RPBE-D3//r2SCAN+rVV10 predicts that hexafluoroacetylacetone (enol) adsorbed on amorphous SiO2 with 4.1 Si-CH3 per nm² (molecular adsorption, coverage 0.69 nm⁻²) (remark: not checked against measurements; one small patch, and a learned potential made the glass; at best metastable, as a reacted form is lower in r2SCAN+rVV10) has an adsorption energy E_ads (negative = exothermic) of -0.33 eV.